Formula & Space group & Theory & Bulk modulus B [GPa] \\
\hline
ordered CdS0.4Se0.2Te0.4 & Cm & MACE-MPA-0 (machine-learned potential) & 41 \\